Q: What does r2SCAN meta-GGA give for cleavage fracture on a (111) plane decorated with Ta_Al substitutional defects in aluminum (space group Fm-3m, cubic) (Γ_Ta = 3.63 nm⁻² (1 per 4 primitive 2D cells), cell charge q = 0, cleaved between atomic planes spaced by 2.30 Å)?
A: The traction (at a rigid opening of 0.25 Å) is 12.2 GPa, the traction (at a rigid opening of 0.45 Å) is 15.7 GPa, the traction (at a rigid opening of 0.52 Å) is 15.9 GPa, the traction (at a rigid opening of 0.65 Å) is 15.4 GPa, the traction (at a rigid opening of 0.9 Å) is 12.7 GPa and the traction (at a rigid opening of 1.4 Å) is 7.69 GPa.

Task: estimate the r2SCAN meta-GGA result for cleavage along the (110) plane of titanium disilicide (space group Fddd, orthorhombic) (C54-type structure, setting with b < a < c, cleavage between layers 0.72 Å apart, Si termination on both faces) (remark: r2SCAN probably overstates the clean faces' magnetism).
Answer: traction (at a rigid opening of 1.05 Å) 27.5 GPa, traction (at a rigid opening of 1.4 Å) 20.6 GPa, traction (at a rigid opening of 1.9 Å) 10.4 GPa, traction (at a rigid opening of 2.6 Å) 3.63 GPa and traction (at a rigid opening of 3.6 Å) 1.03 GPa

Q: What does r2SCAN meta-GGA give for cleavage along the (111) plane of molybdenum disilicide (space group I4/mmm, tetragonal) (C11b, Si termination on both faces, layer spacing 0.37 Å at the cleavage plane)?
A: The traction (at a rigid opening of 1.4 Å) is 19.1 GPa, the traction (at a rigid opening of 1.9 Å) is 8.25 GPa, the traction (at a rigid opening of 2.6 Å) is 2.72 GPa and the traction (at a rigid opening of 3.6 Å) is 0.76 GPa.

Q: What does r2SCAN meta-GGA give for decohesion at a (111) layer of interstitial boron atoms in copper (space group Fm-3m, cubic) (Γ_B = 4.52 nm⁻² (1 per 4 primitive 2D cells), cell charge q = 0, cleaved between atomic planes spaced by 2.06 Å)?
A: The traction (at a rigid opening of 0.25 Å) is 18.3 GPa, the traction (at a rigid opening of 0.45 Å) is 23.5 GPa, the traction (at a rigid opening of 0.58 Å) is 24.2 GPa, the traction (at a rigid opening of 0.65 Å) is 24.0 GPa, the traction (at a rigid opening of 0.9 Å) is 21.4 GPa and the traction (at a rigid opening of 1.4 Å) is 13.3 GPa.

Task: estimate the r2SCAN meta-GGA result for decohesion at a (0001) layer of interstitial hydrogen atoms in ruthenium (space group P63/mmc, hexagonal) (Γ_H = 3.95 nm⁻² (1 per 4 primitive 2D cells), cell charge q = 0, cleaved between atomic planes spaced by 2.13 Å).
Answer: traction (at a rigid opening of 2.2 Å) 6.25 GPa

Q: What does r2SCAN meta-GGA give for cleavage along the (01-12) plane of silicon carbide (space group P63mc, hexagonal) (4H structure, cleaved so that each side keeps part of one atomic plane, leaving C outermost on both) (remark: this cut was chosen for its relaxed work, and a flat one may break fewer bonds)?
A: The traction (at a rigid opening of 1.05 Å) is 52.1 GPa, the traction (at a rigid opening of 1.4 Å) is 32.5 GPa, the traction (at a rigid opening of 1.9 Å) is 10.6 GPa, the traction (at a rigid opening of 2.6 Å) is 2.58 GPa and the traction (at a rigid opening of 3.6 Å) is 0.47 GPa.

Task: estimate the r2SCAN meta-GGA result for cleavage fracture on a (111) plane decorated with In_Si substitutional defects in silicon (space group Fd-3m, cubic) (Γ_In = 1.95 nm⁻² (1 per 4 primitive 2D cells), cell charge q = 0, cleaved between atomic planes spaced by 2.36 Å).
Answer: traction (at a rigid opening of 2.2 Å) 2.68 GPa

Task: estimate the r2SCAN meta-GGA result for cleavage along the (100) plane of titanium nitride (space group Fm-3m, cubic) (cleaved between atomic layers 2.12 Å apart, each surface terminated by both Ti and N).
Answer: traction (at a rigid opening of 1.05 Å) 15.3 GPa, traction (at a rigid opening of 1.4 Å) 7.99 GPa, traction (at a rigid opening of 1.9 Å) 3.45 GPa, traction (at a rigid opening of 2.6 Å) 1.63 GPa and traction (at a rigid opening of 3.6 Å) 0.74 GPa

Q: What does DFT (PBEsol) give for cleavage through a sheet of Cu on Fe sites in the (110) plane of Fe (space group Im-3m) (4.55 Cu per nm² or 1 per 4 primitive cells of the plane, neutral cell, cut between atomic planes 1.97 Å apart)?
A: The traction (at a rigid opening of 0.25 Å) is 28.6 GPa, the traction (at a rigid opening of 0.45 Å) is 35.9 GPa, the traction (at a rigid opening of 0.55 Å) is 36.6 GPa, the traction (at a rigid opening of 0.65 Å) is 35.9 GPa, the traction (at a rigid opening of 0.9 Å) is 31.2 GPa and the traction (at a rigid opening of 1.4 Å) is 19.2 GPa.

Task: estimate the r2SCAN meta-GGA result for cleavage along the (0001) plane of zinc (space group P63/mmc, hexagonal) (cut across the 2.46 Å interlayer gap).
Answer: traction (at a rigid opening of 0.15 Å) 2.74 GPa, traction (at a rigid opening of 0.3 Å) 3.78 GPa, traction (at a rigid opening of 0.45 Å) 4.10 GPa, traction (at a rigid opening of 0.6 Å) 3.99 GPa, traction (at a rigid opening of 0.8 Å) 3.84 GPa and traction (at a rigid opening of 1.05 Å) 3.48 GPa

Q: What does DFT (PBEsol) give for cleavage fracture on a (0001) plane decorated with In_Co substitutional defects in cobalt (space group P63/mmc, hexagonal) (Γ_In = 4.78 nm⁻² (1 per 4 primitive 2D cells), cell charge q = 0, cleaved between atomic planes spaced by 1.98 Å)?
A: The traction (at a rigid opening of 0.25 Å) is 24.4 GPa, the traction (at a rigid opening of 0.45 Å) is 30.1 GPa, the traction (at a rigid opening of 0.53 Å) is 30.4 GPa, the traction (at a rigid opening of 0.65 Å) is 29.6 GPa, the traction (at a rigid opening of 0.9 Å) is 24.8 GPa and the traction (at a rigid opening of 1.4 Å) is 14.3 GPa.